wolframite-type MgWO4 in P2/c (+1% biaxial strain in the (001) plane) was studied in HSE06, where its electron band mass equals 2.01 m_e.
Within GW (G0W0@r2SCAN), Sn3Br2I4 in P-3m1, no. 164 (pressurized to 2 GPa) is found to have a theoretical smallest valence-to-conduction band gap at the same k-point of 2.394 eV.